Task: estimate the SevenNet-0 (machine-learned potential) result for YAgF4 [R-3m].
Answer: arithmetic mean of the Voigt and Reuss shear moduli 20.60 GPa, VRH Young's modulus 55.88 GPa, elastic stiffness constant C11 124.7 GPa, elastic stiffness constant C12 60.68 GPa, elastic stiffness constant C13 41.84 GPa and elastic stiffness constant C33 74.63 GPa

When CdCl2 (R-3m) is measured, the density is 4.05 g/cm³ (given as relative density).
Task: estimate the DFT (r2SCAN) result for CdCl2 [Pbcn].
Answer: mass density 4.114 g cm⁻³, average nearest-neighbor distance 2.622 angstrom, a-axis length 6.008 angstrom, lattice constant b 7.452 angstrom, lattice constant c 6.611 angstrom and smallest separation between any cadmium atom and another atom 2.622 angstrom

Task: estimate the SevenNet-0 (machine-learned potential) result for gallium scandium oxide (GaScO3) [R32, no. 155].
Answer: enthalpy of formation -2.68 eV per atom

Q: What does DFT (LDA) give for Ni3Cu3Sn2 intermetallic [Pmm2, no. 25] (biaxially strained by -1.2% in the (001) plane)?
A: The density of states N(E) averaged over approximately E_F ± 0.2 eV is 0.492 states/eV per atom, the total energy per atom referenced to zero strain is 2.526 meV per atom and the mean biaxial stress (tension positive) is -2.693 GPa.

Task: estimate the DFT (PBEsol) result for CuInTe2 [R3m] (+1.6% biaxial strain in the (0001) plane, other dimensions held).
Answer: average nearest-neighbor distance 2.641 angstrom, minimum first-shell coordination distance d_min of Te 2.590 angstrom and first-shell Te bond distance (max.) 2.877 angstrom

Task: estimate the DFT (LDA) result for Sr2ZrNbO6 [I4/m] (remark: doubtful: it includes the strain energy of another functional's geometry).
Answer: total energy with respect to the P4/mmm structure -26.29 meV per atom

Q: What does DFT (LDA) give for In3TeSeS [Cm] (at 1.5 GPa)?
A: The theoretical E_g (direct) is 0.261 eV.

Q: What does PBE+U give for Cs2VF5 [Cmcm]?
A: The a-axis length is 6.512 angstrom, the lattice constant b is 15.41 angstrom and the lattice constant c is 7.042 angstrom.